Calculated properties

| Compound | Case | Method | Remark | NQCC C_Q for ¹⁷O [MHz] |
|---|---|---|---|---|
| a-InGaZnO$_{4}$ | O atom (bonded to 3 In and 1 Zn; 3.45 Å from the defect) at an O vacancy holding two H (charge +2; as one H on metal and a hydroxyl; the missing O was bonded to 2 Ga and 1 Zn; nearest metals Ga at 1.8 Å, Ga at 1.9 Å, Zn at 2.5 Å, Zn at 3.9 Å and Ga at 3.9 Å) | LAK on r²SCAN geometries | such values missed their lab check; a learned potential made the glass | -2.35 |